Q: What does r2SCAN give for CdTe (space group F-43m) (in shear on (110) along [1-10], other stresses relaxed)?
A: The true shear stress (at 42% shear strain) is 2.46 GPa and the true shear stress (at 45.5% shear strain) is 2.73 GPa.